{"formula": "2H-tungsten disulfide (0001) surface", "sg": "P63/mmc, no. 194", "xc": "r2SCAN+D4", "surface energy per unit area [J/m²]": 0.17}
{"formula": "In3YSe6 (0001) surface", "sg": "R3, no. 146", "xc": "DFT-r2SCAN", "surface energy per unit area [J/m²]": 0.14}
{"formula": "Cu4TlS3 (001) surface", "sg": "P4/mmm, no. 123", "xc": "DFT-PBEsol", "surface energy per unit area [J/m²]": 0.20}
{"formula": "La3AlSe6", "sg": "Cmc21", "case": "(021) surface", "xc": "DFT-r2SCAN", "surface energy per unit area [J/m²]": 0.50}
{"formula": "VSCl (401) surface", "sg": "C2/m, no. 12", "xc": "r2SCAN+rVV10", "surface energy per unit area [J/m²]": 0.25}
{"formula": "ordered In0.125Ga0.875As (311) surface", "sg": "F-43m, no. 216", "xc": "DFT-r2SCAN", "surface energy per unit area [J/m²]": 0.84}
{"formula": "CaPdBi", "sg": "Pnma", "case": "(100) surface", "xc": "r2SCAN+rVV10", "surface energy per unit area [J/m²]": 0.98}
{"formula": "AlNaP2S6 (100) surface", "sg": "Fdd2, no. 43", "xc": "DFT-r2SCAN", "remark": "perhaps lowered by a distortion", "surface energy per unit area [J/m²]": 0.23}
{"formula": "InCd6Li12 (0001) surface", "sg": "R-3, no. 148", "xc": "DFT-r2SCAN", "surface energy per unit area [J/m²]": 0.61}
{"formula": "Ti2CO (100) surface", "sg": "I41/amd, no. 141", "xc": "DFT-r2SCAN", "surface energy per unit area [J/m²]": 1.53}
{"formula": "Co3Ni13", "sg": "Amm2", "case": "(001) surface", "xc": "DFT-r2SCAN", "surface energy per unit area [J/m²]": 2.22}
{"formula": "Ni2Sc2Si (112) surface", "sg": "Immm, no. 71", "case": "no spin", "xc": "DFT-PBEsol", "surface energy per unit area [J/m²]": 1.66}
{"formula": "Zn2Y3Li (10-13) surface", "sg": "P-3m1, no. 164", "xc": "DFT-r2SCAN", "remark": "perhaps lowered by a distortion", "surface energy per unit area [J/m²]": 1.10}
{"formula": "SnZn7Ca8O16 (010) surface", "sg": "Cm, no. 8", "xc": "DFT-r2SCAN", "surface energy per unit area [J/m²]": 1.01}
{"formula": "Fe2Sr2LiN3 (131) surface", "sg": "C2/c, no. 15", "xc": "DFT-r2SCAN", "surface energy per unit area [J/m²]": 1.18}
{"formula": "Hf2YN3 (10-13) surface", "sg": "P-3m1, no. 164", "xc": "DFT-PBEsol", "surface energy per unit area [J/m²]": 1.86}
{"formula": "Co4Fe3 (112) surface", "sg": "I4/mmm, no. 139", "xc": "DFT-r2SCAN", "surface energy per unit area [J/m²]": 2.88}
{"formula": "Mg4Se3S", "sg": "R3m", "case": "(11-23) surface", "xc": "DFT-r2SCAN", "surface energy per unit area [J/m²]": 0.71}
{"formula": "Fe9Sc2Ho (01-15) surface", "sg": "R-3m, no. 166", "xc": "DFT-r2SCAN", "surface energy per unit area [J/m²]": 2.02}
{"formula": "Ni3La3Si7 (115) surface", "sg": "Amm2, no. 38", "case": "no spin", "xc": "DFT-r2SCAN", "surface energy per unit area [J/m²]": 1.23}
{"formula": "Ta2MoC3", "sg": "Immm", "case": "(150) surface", "xc": "DFT-r2SCAN", "surface energy per unit area [J/m²]": 1.79}
{"formula": "Ca2Zn15Ga2", "sg": "R-3m", "case": "(21-31) surface", "xc": "DFT-r2SCAN", "surface energy per unit area [J/m²]": 1.01}
{"formula": "CoWSi (112) surface", "sg": "Pnma, no. 62", "xc": "DFT-r2SCAN", "surface energy per unit area [J/m²]": 2.44}
{"formula": "Ru2Mn3Si3 (11-22) surface", "sg": "P63/mcm, no. 193", "xc": "DFT-r2SCAN", "surface energy per unit area [J/m²]": 1.43}